Simulation summary

Formula	Case	Method	Remark	Binding energy (positive if they attract) (N_O(+5) + v_O(+2) → N_O–v_O(+7)) [eV]
hexagonal lanthanum oxide	vacancy-N pair (V$_{O}$–N$_{O}$)	hybrid DFT (HSE06)	N_O–v_O(+7) has rearranged away from the named sites; N_O–v_O(+7) may not be converged; the host may rearrange around N_O(+5); N_O(+5) may not be converged; a level of N_O–v_O may be missing	-0.87